Calculated properties

[ωB97M-V/SMD//B3LYP-D4 with no outer waters] aqueous [TaO(C2H3O2)(OH)4]²⁻, distorted octahedral, singlet, ligand bound by 1 carboxyl O; ligand, in any protonation state: acetate: Ta partial atomic charge (IAO) = 1.86 e, intrinsic atomic orbital charge on the acetate ligand = -0.74 e, mean IAO fragment charge per hydroxido ligand = -0.56 e, partial charge of the oxo oxygen in the intrinsic atomic orbital basis = -0.89 e, net atomic charge of the most positive H from IAO population analysis = 0.382 e
[ωB97M-V/SMD//B3LYP-D4 with no outer waters] [Ta(C6H6NO6)(OH)2(H2O)] species in an aqueous medium, pentagonal bipyramidal, singlet, ligand bound by 1 amine N and 3 carboxyl O; ligand, in any protonation state: nitrilotriacetate: Ta partial atomic charge (IAO) = 1.98 e, intrinsic atomic orbital charge on the nitrilotriacetate ligand = -1.54 e, mean IAO fragment charge per hydroxido ligand = -0.34 e, net IAO charge on the coordinated water molecule = 0.25 e, net atomic charge of the most positive H from IAO population analysis = 0.452 e